Simulation summary

CoGa2 [P4/mmm], dilute Zr solute / r2SCAN meta-GGA / enthalpy of solution of Zr 0.33 eV / solution energy of Zr at the solubility limit 1.91 eV / volume change per Zr solute atom 10.2 Å3